DFT results

According to DFT-PBEsol, the band of the Si-O stretch of O bonded to Hf and Si (mixed with the Hf-O stretch of O bonded to Hf and Si; one mode per cell) at the reacting site after the step O-H* + HfBr4 → O-HfBr3* + HBr on low-cristobalite SiO2(101) (single-silanol coverage: 4.9 nm⁻²) (1.6 nm² cell) (remark: not checked against measurements; the product may have lower forms; rough, from few k-points) has an in-plane IR intensity per cell (x + y) of 250 km/mol.